Simulation summary

Calculations on a neutral Sr vacancy (9-fold site) in Sr3Mn2O7 (space group I4/mmm) (48-atom cell) with hybrid DFT (HSE06) (remark: not the ground state) yield a calculated gap between filled and empty levels of 0.000 eV, a net spin moment of the cell of 26 μB and a largest spin moment on one atom of 2.822 μB.
Calculations on the (11-20) surface of La2PtPd (space group R-3m) (8.4 Å film) with DFT-PBEsol yield a surface energy of 1.08 J/m².